Task: estimate the harmonic transition-state theory on RPBE//rev-vdW-DF2 result for the PO(a) → O(a) + P(a) dissociation step on the Ir(211) facet.
Answer: log10 k_fwd (s⁻¹) at 200 °C 2.1, log10 k_fwd (s⁻¹) at 300 °C 3.9, log10 k_fwd (s⁻¹) at 400 °C 5.1 and log10 of the site-normalized backward rate constant in s⁻¹ at unit coverages, 300 °C 1.2

Task: estimate the harmonic transition-state theory on optB88-vdW//rev-vdW-DF2 result for the reaction MoCp(NO)* → Mo(NO)* + (Cp)* on Mo(321) (remark: the same calculation in rev-vdW-DF2 missed its lab check on barriers; DFT didn't follow the whole path).
Answer: log10 k_fwd (s⁻¹) at 200 °C 5.3, log10 k_fwd (s⁻¹) at 300 °C 6.8 and log10 k_fwd (s⁻¹) at 400 °C 7.9

Task: estimate the harmonic transition-state theory on RPBE//rev-vdW-DF2 result for Rh(CH2CHCH2)(CO)(a) → Rh(CO)(a) + CH2CHCH2(a) on the rhodium (111) surface (remark: DFT didn't follow the whole path).
Answer: log10 k_fwd (s⁻¹) at 200 °C 6.9, log10 k_fwd (s⁻¹) at 300 °C 7.8, log10 k_fwd (s⁻¹) at 400 °C 8.5 and log10 of the site-normalized backward rate constant in s⁻¹ at unit coverages, 300 °C 11.0

Task: estimate the harmonic transition-state theory on optB88-vdW//rev-vdW-DF2 result for the decomposition of surface-bound RuO(C6H6) to surface-bound Ru(C6H6) and oxygen adatom on Ru(10-15) (remark: the same calculation in rev-vdW-DF2 missed its lab check on barriers; a bond is so stretched that an adsorbate may be little more than its pieces; the barrier may be too low, as DFT didn't follow the whole path).
Answer: log10 k_fwd (s⁻¹) at 200 °C 10.9, log10 k_fwd (s⁻¹) at 300 °C 11.3 and log10 k_fwd (s⁻¹) at 400 °C 11.6

Task: estimate the harmonic transition-state theory on optB88-vdW//rev-vdW-DF2 result for the reaction Al(N(CH3)2)2(Me-amd)* → Al(N(CH3)2)2* + Me-amd* on Al/Sc-terminated Al3Sc(111) (Me-amd: N,N'-dimethylacetamidinate) (remark: the same calculation in rev-vdW-DF2 missed its lab check on barriers).
Answer: log10 k_fwd (s⁻¹) at 200 °C 8.9, log10 k_fwd (s⁻¹) at 300 °C 9.5, log10 k_fwd (s⁻¹) at 400 °C 9.9, log10 of the site-normalized backward rate constant in s⁻¹ at unit coverages, 300 °C 6.4 and common logarithm of the reaction probability per molecule striking the surface from the gas at 300 °C 0.0

Q: What does harmonic transition-state theory on RPBE//rev-vdW-DF2 give for the reaction Al(CH3CH(CH3)O)I2* → Al(CH3CH(CH3)O)I* + I* on Al-terminated Al3Ti(110)?
A: The log10 k_fwd (s⁻¹) at 200 °C is 11.4, the log10 k_fwd (s⁻¹) at 300 °C is 11.5, the log10 k_fwd (s⁻¹) at 400 °C is 11.7, the log10 of the site-normalized backward rate constant in s⁻¹ at unit coverages, 300 °C is 11.3 and the common logarithm of the reaction probability per molecule striking the surface from the gas at 300 °C is 0.0.

Q: What does harmonic transition-state theory on optB88-vdW//rev-vdW-DF2 give for SiH2(CH3)2(a) → SiH2CH3(a) + CH3(a) on the copper (111) surface (remark: the same calculation in rev-vdW-DF2 missed its lab check on barriers; only an estimate, as no saddle converged)?
A: The log10 k_fwd (s⁻¹) at 200 °C is 2.0, the log10 k_fwd (s⁻¹) at 300 °C is 3.8, the log10 k_fwd (s⁻¹) at 400 °C is 5.2, the log10 of the site-normalized backward rate constant in s⁻¹ at unit coverages, 300 °C is 9.0 and the common logarithm of the reaction probability per molecule striking the surface from the gas at 300 °C is -8.3.

Task: estimate the harmonic transition-state theory on r2SCAN+rVV10//rev-vdW-DF2 result for the reaction CH3CH(CH3)NCH2* → CH3CH(CH3)NCH* + H* on Ni(111) (remark: the same calculation in rev-vdW-DF2 missed its lab check on barriers).
Answer: log10 k_fwd (s⁻¹) at 200 °C 12.4, log10 k_fwd (s⁻¹) at 300 °C 12.6, log10 k_fwd (s⁻¹) at 400 °C 12.7, log10 of the site-normalized backward rate constant in s⁻¹ at unit coverages, 300 °C 7.3 and common logarithm of the reaction probability per molecule striking the surface from the gas at 300 °C 0.0

Q: What does harmonic transition-state theory on RPBE//rev-vdW-DF2 give for the reaction CH2C* → CH2* + C* on N-terminated ε-TaN(10-11)?
A: The log10 k_fwd (s⁻¹) at 200 °C is -8.5, the log10 k_fwd (s⁻¹) at 300 °C is -4.7, the log10 k_fwd (s⁻¹) at 400 °C is -2.0 and the log10 of the site-normalized backward rate constant in s⁻¹ at unit coverages, 300 °C is -1.1.

Task: estimate the harmonic transition-state theory on r2SCAN+rVV10//rev-vdW-DF2 result for the surface reaction NH_ads + O_ads → OH_ads + N_ads on Co(0001) (remark: the same calculation in rev-vdW-DF2 missed its lab check on barriers).
Answer: base-10 logarithm of the per-site forward rate constant in s⁻¹ at 200 °C and unit coverages -1.5, base-10 logarithm of the per-site forward rate constant in s⁻¹ at 300 °C and unit coverages 1.1, base-10 logarithm of the per-site forward rate constant in s⁻¹ at 400 °C and unit coverages 2.9 and log10 of the site-normalized backward rate constant in s⁻¹ at unit coverages, 300 °C 5.1

Task: estimate the harmonic transition-state theory on r2SCAN+rVV10//rev-vdW-DF2 result for the reaction TiI4* + Si* → TiI3* + SiI* on Si-terminated C54-TiSi2(111) (remark: the same calculation in rev-vdW-DF2 missed its lab check on barriers; the surface itself rearranges).
Answer: base-10 logarithm of the per-site forward rate constant in s⁻¹ at 200 °C and unit coverages 10.3, base-10 logarithm of the per-site forward rate constant in s⁻¹ at 300 °C and unit coverages 10.7 and base-10 logarithm of the per-site forward rate constant in s⁻¹ at 400 °C and unit coverages 10.9

Task: estimate the harmonic transition-state theory on rev-vdW-DF2 result for the dissociation of adsorbed Al(C2H5)2Cl into adsorbed Al(C2H5)2 and Cl on the Al/Rh-terminated RhAl(110) surface (remark: this method missed its lab check on barriers).
Answer: log10 k_fwd (s⁻¹) at 200 °C 11.4, log10 k_fwd (s⁻¹) at 300 °C 11.9, log10 k_fwd (s⁻¹) at 400 °C 12.2, log10 of the site-normalized backward rate constant in s⁻¹ at unit coverages, 300 °C 12.0 and common logarithm of the reaction probability per molecule striking the surface from the gas at 300 °C 0.0